[r²SCAN] Na2Li2RhO4 in C2/m: magnetic moment per atom = 0.11 μB/atom
[r²SCAN] orthorhombic CeNi4Al in #65: magnetic moment per atom = 0.06 μB/atom
[r²SCAN+rVV10] monoclinic CuSiF6·4H2O in #14: magnetic moment per atom = 0.05 μB/atom
[r²SCAN] PuFeAl in C2/m: magnetic moment per atom = 1.15 μB/atom
[r²SCAN] Ni2GeSe3 in Cc: magnetic moment per atom = 0.00 μB/atom
[r²SCAN] Sc5PdIn4 in P4/mmm: magnetic moment per atom = 0.03 μB/atom
[r²SCAN] tetragonal ThPuS4 in #123: magnetic moment per atom = 0.00 μB/atom
[r²SCAN+U] Sr3LaMn4O12 in P-42m: magnetic moment per atom = 0.65 μB/atom